{"compound": "BaMg5Sb4", "space_group": "P-3m1, no. 164", "method": "r2SCAN+SOC", "remark": "The undoped crystal's own electrons and holes change the coefficient by 10 μV/K or more up to 10¹⁸ per cm³ at 600 K and up to 10¹⁹ at 900 K, and the second set's often at heavier doping and lower temperature too. Those values, of which some even have their sign reversed, hang on the gap, and on giving electrons and holes the same relaxation time. r2SCAN usually makes a gap too narrow. HSE06 gives these bands a gap of 0.65 eV", "Seebeck coefficient S (undoped, DOS scattering, 900 K) [uV/K]": 37}